First-principles data

When V_{Sb} in BiSb₇Te₁₂ (C2/m, no. 12) (8j site at (0.15, 0.38, 0.19), most favorable growth conditions for the defect) is calculated with r²SCAN+rVV10 with HSE06 band edges, the energy of defect formation with the Fermi level at the gap centre is -0.06 eV.
We ran r²SCAN+rVV10 with HSE06 band edges on O_{N} in C₆H₃N₂SBr (P-1, no. 2) (Wyckoff 2i, x = 0.31, y = 0.73, z = 0.94, at equilibrium with the decomposition phases) (remark: further charges may be stable) and found that its energy of defect formation with the Fermi level at the gap centre is 1.32 eV.